DFT results

Calculations on Ag3NbTe2Se2 (Cmm2) with r²SCAN yield a r2SCAN electronic dielectric constant of 6.40.